Simulation summary

Ca5Si2Bi2 (Cmce) | r2SCAN+rVV10 | closest Si–Si contact distance 2.37 Å | shortest Ca–Si bond length 3.14 Å | shortest Ca–Bi bond length 3.19 Å
Ta-Ru-Sn compound Ta2Ru3Sn (Pmmm) | r2SCAN meta-GGA | shortest Ta–Ru bond length 2.72 Å | shortest Ru–Sn bond length 2.79 Å
barium bismuth hafnium oxide Ba3BiHf2O9 (P-3m1) | r2SCAN meta-GGA | shortest Hf–O bond length 2.07 Å | shortest Bi–O bond length 2.21 Å | shortest Ba–O bond length 2.99 Å
Ni(CO3)(O2) (P1) | r2SCAN+U+rVV10 | closest O–O contact distance 1.21 Å | shortest C–O bond length 1.26 Å | shortest Ni–O bond length 2.01 Å